First-principles data

Within PBEsol, the band of the bend of OH bonded to Si (the higher in wavenumber of 2 such; one mode per cell) at the reacting site before the step Ta-O-H* + HfCl4 → Ta-O-HfCl3* + HCl (earlier: TaCl5 binds at O-H and loses Cl as HCl, then H2O replaces the grafted group's Cl with OH, releasing HCl (four times)) on α-cristobalite SiO2(101) with 4.9 single silanols per nm² (1.6 nm² cell) (remark: not checked against measurements) is found to have an infrared intensity (per cell, field normal to the surface) of 30 km/mol.
Within PBEsol, the band of the antisymmetric deformation of CH3 bonded to C (mixed with the umbrella of CH3 bonded to O; antisymmetric deformation of CH3 bonded to O; 5 modes per cell) at the reacting site after the step N-H* + Hf(MeCp)2Me(OMe) → N-Hf(MeCp)2(OMe)* + CH4 on NH₂/NH-terminated β-Si₃N₄(0001) (6.0 NH₂ nm⁻², 6.0 NH nm⁻²) (A_cell = 1.5 nm²) (remark: not checked against measurements; the product may have lower forms) is found to have an infrared intensity (per cell, field normal to the surface) of 13 km/mol.